monoclinic zirconium(IV) oxide, (Cl(O)–Mg(Zr)) defect complex, charge 0, spin 1/2, on the O site with 3 Zr at a mean 2.09 Å, about C1 symmetry, nucleus: Zr with 7 O at 2.05 to 2.33 Å, 2.15 Å from the atom with the most spin by DD-PBE0 on HSE06 geometries (remark: this charge is never the stable one; the isotropic part lacks core polarization) → Zr-91 spin-dipolar hyperfine constant A_dip (A∥ = A_iso + 2A_dip) 0.49 MHz
β-trisilicon tetranitride [P63/m, no. 176], (B(Si)–O(N)) defect complex, at the N site with 3 Si neighbors (average distance 1.74 Å), spin moment 1 μB in the -1 charge state and 0 μB in the -2 charge state, with the -1 charge state in a metastable structure by r2SCAN (remark: one charge is never the lowest (negative U); the pair isn't bound at some charges; such values missed their lab check) → emission linewidth at 0 K for hole capture by the -2 charge state 0.77 eV
ordered Ga0.75Al0.25P [P-43m, no. 215], Sc(Ga) defect, ordered alloy by DD-RSH-CAM → only thermodynamically stable charge state 0.00 e
hexacoordinate site on the (100) face of ScF3, ligand transfer F* + BCl3 → Cl* + BFCl2, which hands Cl to a top Sc atom (originally bonded to 6 F), surface unit cell of 1.62 nm² by ωB97M-V//r2SCAN+rVV10 (remark: r2SCAN+rVV10 missed its lab check on barriers) → activation energy from the adsorbed state 0.29 eV, relative energy of the transition state, with the separated reactants as zero -1.00 eV, ETS − E_products(ads) 1.01 eV, effective barrier including desorption, defined as the largest rise from any state to a later state 1.39 eV
clean (-111)-oriented monoclinic HfO2 surface, Cl atom (in Cl2Si; bonded to Si, and to Hf of the surface) of the adsorbed product of the step SiCl3* → SiCl2* + Cl* (earlier: Si2Cl6 dissociates at its bond to SiCl3; SiCl3 = trichlorosilyl), surface coverage 0.76 nm⁻² by PBEsol ΔSCF on r2SCAN+rVV10 geometries (remark: not checked against measurements; the product may have lower forms) → Cl 2p3/2 XPS chemical shift referenced to the Cl atom bonded to Si in the free Si2Cl6 molecule -1.02 eV
ordered Hf0.5Zr0.5O2 [Pc, no. 7], (La(Hf)–Ta(Hf)) defect complex, polar orthorhombic phase, Hf and Zr in alternate (001) planes, charge +1, spin 1/2, about C1 symmetry, nucleus: Zr with 7 O at 2.03 to 2.29 Å, 4.03 Å from the atom with the most spin by DD-PBE0 on HSE06 geometries (remark: a lower, rearranged state exists; the isotropic part lacks core polarization) → Zr-91 spin-dipolar hyperfine constant A_dip (A∥ = A_iso + 2A_dip) -5.48 MHz
the gas-phase protolysis Ga(CH3)F2 + HF → GaF3 + CH4 by PW6B95-D3(BJ)//ωB97X-D3(BJ) (remark: the same calculation in ωB97M-V missed its lab check on activation energies) → activation enthalpy at 298 K relative to the separated reactants on the singlet surface 49.5 kJ/mol
BN [F-43m], interstitial Si, charge +2, no free-carrier scattering by HSE06 (partly with r2SCAN force constants) + T-matrix and Boltzmann transport (remark: the same calculation in r2SCAN missed its lab check on dopants that give free carriers; the defect's scattering is probably a little low; rough, as it's largely extrapolated to long waves; from a small supercell, whose images affect the defect strongly) → 300 K lattice thermal conductivity at a defect density of 1E21 cm-3 60.5 W/m-K